Computed values

| compound | space group | case | method | remark | result |
|---|---|---|---|---|---|
| Zn4RuMn | P4/mmm, #123 | - | HSEsol | doubtful: it relaxed to a cell whose proportions differ from the given one's by over 8%; without LO-TO splitting | highest zone-center phonon frequency 239 cm-1 |
| PbIrRuO6 | P312, #149 | at 8 GPa | r²SCAN | - | net magnetic moment 0.1 μB/atom |
| AlGa2Sc2N5 | R3m, #160 | - | GGA-PBEsol | - | volume 10 Å³/atom |
| Li3Ca2 | P-3m1, #164 | - | r²SCAN | - | density of states within about 0.2 eV of the Fermi level 0.770 states/eV per atom; Drude plasma energy (mean over directions) 5.170 eV; Drude plasma energy (in the basal plane) 5.460 eV; Drude plasma energy (along c) 4.533 eV; resistivity times mean free path, ρλ (mean over directions) 12.43 10⁻¹⁶ Ω m²; resistivity times mean free path, ρλ (in the basal plane) 11.56 10⁻¹⁶ Ω m² |